DFT results

regular silicon–oxygen bond near the interface of amorphous SiO2 deposited on amorphous InGaZnO4 (model 2), 2.1 Å into the amorphous SiO2 from interface 1, total charge 0, reaction: Si-O + H2 → Si-H + H-O | DFT (r2SCAN) (remark: one path at one site in one model; may include a change elsewhere in the stack; not checked against measurements) | E_TS relative to neutral site + H2(g) 2.64 eV | energy change from the isolated neutral site and gaseous H2 to the final state 1.69 eV
regular gallium-oxygen bond near the interface of amorphous HfO2 on amorphous InGaZnO4, 1.4 Å into the amorphous InGaZnO4 from interface 2, total charge 0, reaction: among the atoms of Ga-O + H2, a step that breaks Ga-O and H-H and forms Ga-O, In-H, Zn-O and O-H | hybrid DFT (HSE06) (remark: one path at one site in one model; a more direct path may be much lower; not checked against measurements) | E_TS relative to neutral site + H2(g) 2.39 eV
near-interface O vacancy in interface model 2 of SiO2 on Si(001), 1.4 Å into the Si from interface 1, total charge 0, reaction: Si-Si + H2 → Si-H + H-Si | r2SCAN+rVV10 (remark: one path at one site in one model; may include a change elsewhere in the stack; not checked against measurements) | E_TS relative to neutral site + H2(g) 2.09 eV | energy change from the isolated neutral site and gaseous H2 to the final state 0.31 eV